## Ba2H3Br in #164
r²SCAN results
average Bader volume per Ba atom: 26.9 Å^3
average Bader volume per H atom: 12.5 Å^3
average Bader volume per Br atom: 40.1 Å^3

## Ca2MgPt7P3 (calcium magnesium platinum phosphide) in #119
r²SCAN results
electronic density of states N(E_F) with SO coupling: 0.27 per eV per atom
atomization energy per atom with SOC: 5.00 eV/atom

## AuInGeSe3 in Cmcm
r²SCAN results
electron effective mass along the a axis: 0.17 m_0
electron mass parallel to the c-axis: 0.44 m_0
effective electron mass in the b direction: 0.49 m_0

## CoRu3 intermetallic in #187
r²SCAN results
E_form: 0.11 eV/atom

## K2Si4O9 in #2
r²SCAN results
C45: 3.1 GPa
C46: -2.4 GPa
C56: 1.4 GPa

## BaCuTe2Se4 in I-42m
r2SCAN+rVV10 results
ρλ along the worst axis: 126 ×10⁻¹⁶ Ω m²

## MoRuP (molybdenum ruthenium phosphide) in #189
r²SCAN results
μ_0M_s: 0.076 T
spin polarization ratio at the Fermi level: -22 %

## K4Ac3PuO8 in R-3m
r²SCAN results
μ_Pu: 4.45 Bohr magnetons

## Mg2AgAl intermetallic in #38
r²SCAN results
Ag–Al nearest-neighbor distance: 2.67 angstrom
Mg–Ag nearest-neighbor distance: 2.86 angstrom
Mg–Al nearest-neighbor distance: 2.88 angstrom

## ZnFeSnO4 (zinc iron tin oxide) in #91
r2SCAN+U results
average iron spin moment with its induced spin polarisation included: 4 Bohr magnetons

## DyAgTe2 (dysprosium silver telluride) in #113
r2SCAN+rVV10 results
effective mass of conduction electrons within the a–b plane: 0.72 m_0
electron mass parallel to the c-axis: 0.29 m_0

## AgZrGe2O7 in #5
r²SCAN results
effective hole mass along a direction tilted 6° from the normal to the b–c plane: 2.4 m_0
hole effective mass at 6° from the c axis: 5.8 m_0
hole effective mass along b: 22 m_0